DFT results

Task: estimate the r2SCAN+D3(BJ)-ATM result for a 2D sheet of ZrP2O6F2 in #164 (thickness 1 layer).
Answer: IP 8.3 eV

Task: estimate the LDA result for a (110)-oriented YCuP surface in #109 (thickness t = 5.5 Å).
Answer: IP 3.8 eV

Task: estimate the TM result for a (100)-oriented SrHN surface in #63 (thickness t = 12.9 Å).
Answer: IP 2.2 eV

Q: What does r2SCAN+rVV10 give for a sheet of BiSb2GaSe6 in Cm (1 layer) (remark: doubtful)?
A: The IP is 5.8 eV.

Task: estimate the HSE06 result for a thin (110)-oriented layer of barium vanadium sulfide (thickness of about 11 Å, with substitution of the outermost S by O) (remark: doubtful).
Answer: IP 4.2 eV

Q: What does HSE06 give for a (110)-oriented Mg2ZnN2 surface in #139 (thickness t = 8.8 Å)?
A: The IP is 4.9 eV.

Task: estimate the HSE06 result for the (10-10) surface of WTi2O6 in P-31m (4.3 Å film).
Answer: IP 3.3 eV

Task: estimate the HISS result for bromine replacing selenium (Br_Se) in a sheet of Mo2S2SeTe (sublattice concentration 1/6) (remark: doubtful).
Answer: IP 5.1 eV

Task: estimate the LDA result for the (100) surface of HgZn4S3Se2 in Imm2 (7.9 Å film).
Answer: IP 5.7 eV

Q: What does r²SCAN give for a 2D sheet of LaH2Cl?
A: The IP is 6.5 eV.

Q: What does PBEsol give for the (010) surface of Mg2GeSiO6 in P21/c (7.6 Å film)?
A: The IP is 6.4 eV.

Q: What does PBEsol give for a (11-20)-oriented CsYCdBr6 surface in #149 (thickness t = 14.3 Å)?
A: The IP is 6.8 eV.

Task: estimate the r²SCAN result for a (100)-oriented GaAl2AsSb2 surface in #119 (thickness t = 8.5 Å).
Answer: IP 5.0 eV

Task: estimate the SCAN+rVV10 result for a (110)-oriented zinc-blende lithium chloride surface (thickness t = 3.8 Å).
Answer: IP 8.2 eV

Q: What does r2SCAN+D3(BJ) give for a (100)-oriented Ba2ThAg2Se5 surface in #12 (thickness t = 19.0 Å)?
A: The IP is 4.3 eV.

Q: What does HSE06 give for a thin (001)-oriented layer of CeTeCl (thickness of about 8 Å, with substitution of the outermost Te by O)?
A: The IP is 4.9 eV.

Q: What does PBEsol give for a (10-11)-oriented Ti2Se3 surface in #167 (thickness t = 5.2 Å)?
A: The IP is 4.8 eV.

Q: What does N12 give for a (100)-oriented Ga4GeSb2Te surface in #121 (thickness t = 15.1 Å)?
A: The IP is 4.0 eV.

Task: estimate the PBEsol result for a (010)-oriented Ba2SrWO6 surface in #12 (thickness t = 6.0 Å).
Answer: IP 4.5 eV

Task: estimate the PBEsol result for a (101)-oriented zinc silicate surface in #121 (thickness t = 4.0 Å).
Answer: IP 7.0 eV

Q: What does HISS give for a thin (010)-oriented layer of titanium orthosilicate (~9 Å thick, indexed on the ordered crystal's axes)?
A: The IP is 9.7 eV.

Task: estimate the HISS result for a (001)-oriented Ca2BiF surface in #14 (thickness t = 13.8 Å).
Answer: IP 3.8 eV

Task: estimate the r²SCAN result for a (001)-oriented α-cesium perrhenate surface (thickness t = 11.0 Å).
Answer: IP 7.7 eV

Task: estimate the PBEsol result for a (11-20)-oriented AlBiS2 surface in #166 (thickness t = 7.0 Å).
Answer: IP 4.7 eV